Simulation summary

r2SCAN+rVV10 gives a free-standing (100) film of 6 cation layers cut from monoclinic (P21/c) HfO2 (with 2 × (O replaced by NH) on each face per 27 Å² cell) (remark: not checked against measurements) a mean bond length of N bound to 4 cations (inside the film) of 2.11 Å and a mean Bader charge of N bound to 4 cations (inside the film) of -1.66 e.